[DFT (r2SCAN)] tetragonal SrCu4As2 (P4_2/mnm), substitutional Ag on the Cu site (Ag_Cu), sublattice concentration 1/16: N(E) within ~0.4 eV of E_F = 0.222 states/eV per atom
[HSE06+D3(BJ)] NbSn3S8 (P3m1), Sb substituting for S (site 3 of 8), 1 in 24: N(E) within ~0.4 eV of E_F = 0.245 states/eV per atom
[r²SCAN+SOC] tetragonal Sr2Ir2GaGe (P4mm), substitutional In on the Ge site (In_Ge), sublattice concentration 1/4: N(E) within ~0.4 eV of E_F = 0.430 states/eV per atom
[hybrid DFT (HSE06)] tetragonal TaMoN (P4/nmm), substitutional Pb on the Ta site (Pb_Ta), sublattice concentration 1/8: N(E) within ~0.4 eV of E_F = 0.253 states/eV per atom
[hybrid DFT (HSE06)] rhombohedral Ca2PdAl3 (R-3m), neutral Ca vacancy (V_Ca), 24-atom simulation cell: N(E) within ~0.4 eV of E_F = 0.387 states/eV per atom
[hybrid DFT (HSE06)] tetragonal Ca2Ni3GaGe4 (P-4m2), neutral Ni vacancy (V_Ni) (4-fold site), 30-atom simulation cell: N(E) within ~0.4 eV of E_F = 0.323 states/eV per atom
[DFT (PBEsol)] orthorhombic ScPtZn (Cmcm): N(E) within ~0.4 eV of E_F = 0.489 states/eV per atom
[DFT (r2SCAN)] ZrSc3N4 (Pm-3m): N(E) within ~0.4 eV of E_F = 0.145 states/eV per atom
[r²SCAN-L] orthorhombic MnCoAl12 (Amm2), neutral Al vacancy (V_Al) (next to 9 Al and 2 Mn), 28-atom simulation cell: N(E) within ~0.4 eV of E_F = 0.368 states/eV per atom
[DFT (r2SCAN)] trigonal Ti3InS6 (P-3m1), substitutional Cl on the S site (Cl_S) (site 1 of 3), sublattice concentration 1/24: N(E) within ~0.4 eV of E_F = 0.436 states/eV per atom
[r²SCAN+rVV10] cubic Ba2CoPtO6 (Fm-3m), substitutional Cd on the Co site (Cd_Co), sublattice concentration 1/4 (remark: not the ground state): N(E) within ~0.4 eV of E_F = 0.415 states/eV per atom, spin polarisation in the vicinity of the Fermi level = -83.31 %, total spin moment per cell = 17 μ_B, largest single-site spin moment (m_max) = 2.940 μ_B
[HSE03] monoclinic Ru2GaB (P2_1/m), substitutional Zn on the Ga site (Zn_Ga), sublattice concentration 1/8: N(E) within ~0.4 eV of E_F = 0.264 states/eV per atom
[DFT (PBEsol)] orthorhombic Ti2CoNi (Amm2): N(E) within ~0.4 eV of E_F = 0.884 states/eV per atom, maximum phonon frequency at Γ (simulation cell) = 285.1 cm^-1
[optPBE-vdW] hexagonal La5Sn3Br (P6_3/mcm), neutral Br vacancy (V_Br), 36-atom simulation cell: N(E) within ~0.4 eV of E_F = 0.923 states/eV per atom
[r²SCAN+SOC] monoclinic Ca6Zn5Ga (C2/m), substitutional Cd on the Zn site (Cd_Zn) (site 2 of 3), sublattice concentration 1/15: N(E) within ~0.4 eV of E_F = 0.563 states/eV per atom
[hybrid DFT (HSE06)] tetragonal Ca3Pd4Al4 (I-42m), neutral Al vacancy (V_Al), 33-atom simulation cell: N(E) within ~0.4 eV of E_F = 0.391 states/eV per atom
[r²SCAN+D3(BJ)-ATM] monoclinic Ca3Pt7Zn2 (C2/m), substitutional Cd on the Zn site (Cd_Zn), sublattice concentration 1/6: N(E) within ~0.4 eV of E_F = 0.475 states/eV per atom
[AM05] tetragonal MgLa2Al (P4/mmm): N(E) within ~0.4 eV of E_F = 0.866 states/eV per atom
[hybrid DFT (HSE06)] TaNbCu3Al3 (P4mm), Li substituting for Cu (next to 2 Al, 6 Cu, 2 Nb and 2 Ta), 1 in 12: N(E) within ~0.4 eV of E_F = 0.408 states/eV per atom
[HLE17] orthorhombic TaTeSe3 (Ama2): N(E) within ~0.4 eV of E_F = 0.329 states/eV per atom
[v2-sregTM] SrMg3Cu (P21/m), neutral Sr vacancy, 60-atom cell: N(E) within ~0.4 eV of E_F = 0.545 states/eV per atom
[HSE06+D3(BJ)] 2H-niobium diselenide, substitutional Te on the Nb site (Te_Nb), sublattice concentration 1/8 (remark: doubtful: this method may have relaxed the cell to another structure than the given one): N(E) within ~0.4 eV of E_F = 0.357 states/eV per atom
[rMS-RPBEl] cubic NbIrCu4 (F-43m): N(E) within ~0.4 eV of E_F = 0.348 states/eV per atom
[hybrid DFT (HSE06)] filled skutterudite LaRu4As12 (Im-3): N(E) within ~0.4 eV of E_F = 0.270 states/eV per atom